Calculated properties

Task: estimate the HSE06 on r²SCAN geometries result for an In atom (neighbours O at 2.13, 2.14, 2.15, 2.18, 2.25 and 2.33 Å; nearest metal In at 3.22 Å; 5.32 Å from the defect) at an O vacancy (charge +1; the missing O was bonded to 1 Ga and 2 Zn; nearest metals Ga at 1.8 Å, Zn at 2.0 Å, Zn at 2.8 Å, Zn at 3.0 Å and Zn at 3.3 Å) in amorphous In-Ga-Zn oxide (In:Ga:Zn = 2:1:1) (remark: a learned potential made the glass; this form is never the stable one in HSE06).
Answer: spin-up minus spin-down s-electron count in the atomic PAW sphere 0.003 electrons, l = 1 projected spin population in the atom's PAW augmentation sphere 0.003 electrons and d spin density integrated over the atom's PAW sphere 0.002 electrons